{"formula": "monoclinic Co2SbAsTe2", "sg": "P21", "xc": "DFT-PBEsol", "elastic Debye temperature θD [K]": 384.8}
{"formula": "Sc6Si2GeSe3", "sg": "C2/m", "xc": "PET-OMat-S (machine-learned potential)", "transverse acoustic velocity vT in polycrystalline form [km/s]": 3.160, "elastic Debye temperature θD [K]": 380.2}
{"formula": "monoclinic HgZn5S4Te2", "sg": "Cm", "xc": "DFT-r2SCAN", "electron effective mass m* [m0]": 0.15}
{"formula": "tetragonal ZrAu4", "sg": "I4/m", "xc": "PET-OMat-S (machine-learned potential)", "bulk modulus B0 [GPa]": 142}
{"formula": "HfMnAu4", "sg": "P4/mmm", "case": "at 4 GPa", "xc": "rSCAN", "net magnetic moment μ [μ_B/atom]": 0.7}
{"formula": "trigonal ScInPbCl6", "sg": "P312", "xc": "DFT-PBEsol", "remark": "doubtful", "directional harmonic mean hole mass ⟨1/mh*⟩⁻¹ [m0]": 1.639}
{"formula": "tetragonal TiMnRu2", "sg": "P4/mmm", "xc": "optB86b-vdW", "remark": "doubtful: it includes the strain energy of another functional's geometry", "heat of formation [eV atom⁻¹]": -0.3}
{"formula": "monoclinic Sr3Al2As4", "sg": "C2/c", "case": "ε_biax = -0.75% in the (100) plane", "xc": "DFT-PBEsol", "calculated direct band gap [eV]": 1.070}